First-principles data

| formula | space group | case | functional | result |
|---|---|---|---|---|
| Pr3Pd6Sb5 | Pmmn | - | r²SCAN | Fermi-level density of states 0.43 per eV per atom |
| NbNi6Ge | P-6m2 | - | r²SCAN | absorption cross section per unit volume of a small sphere in water from 400 to 700 nm 9.3 μm²/μm³; absorption cross section per unit volume of a small sphere in water from 700 to 1350 nm 3.1 μm²/μm³ |
| KTaTeO6 | P-31c | - | r²SCAN | average electron effective mass 0.79 m_0 |
| Ba2GeTe5 | Cm | - | r2SCAN+rVV10 shifted to the HSE06 gap | refractive index at 589 nm for light polarized at 3° to a 2.82; n (E ∥ b, λ = 589 nm) 3.10; refractive index (589 nm, nearly ⊥ ab plane) 3.73 |
| Ta2O5 | Pmma | - | r²SCAN | electron effective mass along b 0.27 m_0; electron effective mass along a 1.3 m_0; electron mass parallel to the c-axis 1.9 m_0 |
| CrNb2Te6 | P-1 | - | r2SCAN+rVV10 | average Bader volume per Nb atom 15.5 Å^3; average Bader volume per Cr atom 11.8 Å^3; average Bader volume per Te atom 34.2 Å^3 |
| ZnRuO4 | P2/c | - | r²SCAN | G-modulus 61.6 GPa; Young modulus 164 GPa; Poisson ratio (ν) 0.33; density 6.01 g/cm³; bulk modulus B 159 GPa; universal anisotropy index A^U 0.48 |
| CsLaCdO3 | P21/m | - | r²SCAN | electric field gradient (EFG) Vzz at cesium nuclei -15.7 ×10²¹ V/m²; Cs quadrupolar asymmetry parameter ηQ 0.26; abs(CQ) for Cs 1.31 MHz; maximum cesium nuclear quadrupole resonance (NQR) frequency 0.278 MHz; electric field gradient (EFG) Vzz at lanthanum nuclei 20.0 ×10²¹ V/m²; La quadrupolar asymmetry parameter ηQ 0.58 |
| Rh3Ir7 | C2/m | 193Ir Mössbauer effect | r²SCAN | average Mössbauer isomer shift (IS) referenced to iridium metal 0.28 mm/s |
| CaMnGe2 | P21/m | - | r²SCAN | average volume per atom 20.3 Å³ per atom |
| SrNi2Zn3 | Cmcm | - | r²SCAN | average volume per atom 16.9 Å³ per atom |
| Y2RuGaC | P4/mmm | - | r²SCAN | unscreened Drude plasma frequency ħω_p 4.44 eV; smallest principal Drude plasma energy ħω_p 4.03 eV; lowest plasmon energy ħω_pl 15.62 eV; solar absorptance αs (opaque) 45 %; visible light transmittance of a 10 nm film 23 %; hyperbolic spectral bandwidth Δ(ħω) 0.00 eV |
| Sc5Mg4Ti | P4/mmm | - | r²SCAN | G-modulus 32.0 GPa; Young modulus 80.3 GPa; Poisson ratio (ν) 0.25; density 2.69 g/cm³; bulk modulus B 54.4 GPa; universal anisotropy index A^U 2.5 |
| Rh3PdZn4 | I4/mmm | - | r²SCAN | optical dielectric constant (real part, 633 nm) -2.0; ε″(633 nm) 17 |
| C8HCsN4O2 | P-1 | - | r2SCAN+rVV10 | 2p-projected electron count per N site in the occupied bands 3.6; centre of gravity of the occupied N 2p states with respect to the top of the valence band -4.01 eV; 1s-projected electron count per H site in the occupied bands 0.5; centre of gravity of the occupied H 1s states with respect to the top of the valence band -8.95 eV |
| Sr8CrRh3O16 | I-42m | - | HSE06 | calculated energy band gap 0.94 eV |